Computed values

Q: What does r2SCAN give for a (21-30) slab of AgCuAl2O4 (P-6m2)?
A: The γ_surf is 1.39 J m⁻².

Q: What does optB86b-vdW give for alpha-GeSe (Pnma)?
A: The formation energy per atom is -0.24 eV per atom.
In the lab, it shows a formation enthalpy of -50.3 kJ/mol (298.15 K).

Task: estimate the r2SCAN result for ScCoPdIn (F-43m).
Answer: ρ_calc 8.16 g/cm³, energy relative to the most stable decomposition products 42 meV atom⁻¹, cohesive energy per atom 4.38 eV per atom and density of states at the Fermi level 0.33 per eV per atom

Task: estimate the r2SCAN result for the (103) surface of BaSrPb2Cd4O8 (I4/mmm) (remark: perhaps lowered by a distortion).
Answer: γ_surf 0.19 J m⁻²

Task: estimate the r2SCAN result for Fe3Te (P63/mmc).
Answer: shear modulus 16 GPa and Young modulus 45 GPa

Q: What does r2SCAN give for Zr4TaWTc4C5 (Pmmn)?
A: The magnetic moment per atom is 0.00 Bohr magnetons per atom.

Q: What does HSE06 give for K4HgCdAsP (R3m)?
A: The calculated minimum direct band gap is 1.99 eV and the calculated energy gap including spin-orbit interaction is 1.63 eV.

Task: estimate the r2SCAN+rVV10 result for FeGeTe3 (Pmn21).
Answer: ρ_calc 7.00 g/cm³, energy relative to the most stable decomposition products 44 meV atom⁻¹ and cohesive energy per atom 3.34 eV per atom